GGA-PBEsol run on InScO3 (#10) finished: formation energy = -2.65 eV atom⁻¹